First-principles data

Q: What does optPBE-vdW give for a neutral hafnium vacancy (Vac_{Hf}) in a sheet of HfVS2Se2 (supercell size: 36 atoms) (remark: doubtful)?
A: The vacuum work function is 5.83 eV.

Q: What does r²SCAN+SOC give for a neutral Pt-on-Sc antisite (site 2 of 3) in Sc5PtNi4 (space group P4/mmm) (40-atom cell)?
A: The DOS near EF (about ±0.4 eV) is 0.617 states/eV per atom.

Task: estimate the EAM (force field) result for FeCo3Pd3 (space group Imm2).
Answer: bulk modulus 182 GPa

Task: estimate the GGA-PBEsol result for Fe6CoPt2Ni (space group P4mm).
Answer: frequency of the lowest Γ-point optical mode (negative values denote imaginary frequencies) 59.69 cm-1